Calculations on bis(ethylcyclopentadienyl)ruthenium adsorbed on a full inhibitor layer of benzenethiol (bound by PhSH → C6H5* + S* + ½ H2; 1.9 per nm²), less one molecule per cell, on bare Ru(0001) (1.57 nm² cell) with r2SCAN+rVV10 (remark: the inhibitors move aside, over an unknown barrier) yield a d_min(C_molecule–Ru_surface) of 2.17 Å, a d_min(Ru_mol–Ru_surf) of 2.45 Å, a height of the precursor Ru atom above the topmost heavy atom of the undisturbed layer of 0.0 Å and a total Bader charge of the adsorbed molecule of -0.30 e.